Computed values

According to MS1, hexagonal FeS (P-6m2) (remark: not the ground state) has a magnetic moment per atom of 1.89 μB/atom.

According to r2SCAN+rVV10, orthorhombic PtHfO4 (Cmmm) (Cmmm starting structure) has a calculated min. direct gap of 0.916 eV.

According to PET-MAD-S 1.6 (machine-learned potential), trigonal MoTaCN (P3m1) (P3m1 chemical order, 12% hetero-pairs) has a volume per atom of 10.7 Å³ per atom.

According to rev-vdW-DF2, PdTeO3 (P21/m) (+1% biaxial strain in the (001) plane) has a median energy of optical excitations of 4.319 eV, a strain energy per atom of 0.262 meV per atom and a ⟨σ∥⟩ (tension positive) of 0.442 GPa.

According to PBEsol, Mg2Zn3S4Se (I-4m2) has a low-frequency dielectric constant of 8.3.

According to WC, PdAgCuS4 (Imma) has a D(E) averaged from about 0.4 eV below to about 0.4 eV above EF of 0.495 states/eV per atom.

At the r2SCAN+D3(BJ) level, triclinic C22H12Te4 (P-1) shows an enthalpy of formation of 0.13 eV per atom.

At the r²SCAN level, BeSc2SiN4 (I-42m) shows a me* of 0.51 m0.

According to HSE06, trigonal ReMoTiS6 (P3m1) has a magnetic moment per atom of 0.07 μB/atom.

According to r²SCAN, V3Zn (Pm-3m) has a magnetic moment per atom of 0.41 μB/atom.

According to PET-OMat-S (machine-learned potential), monoclinic Co2YbO4 (P2/m) has an elastic Debye temperature θD of 397.4 K.

According to r2SCAN+rVV10, C5FeSe5 (C2/c) has a volume per atom of 24.6 Å³ per atom.

According to GLLB-SC, tetragonal NbKO3 (P4mm) (biaxially strained by +2% in the (110) plane) (remark: doubtful) has a me* of 0.57 m0.

According to LDA, rhombohedral RuY6O12 (R-3) (remark: doubtful: it includes the strain energy of another functional's geometry) has an enthalpy of formation of -3.37 eV per atom.

According to r2SCAN+D3(BJ), C5H8Cl8V2O5 (P21/c) has an avg. 1NN shell distance (V site) of 2.112 angstrom.

At the BLYP level, orthorhombic Pt2MoW (Cmmm) shows a volume per atom of 16.2 Å³ per atom.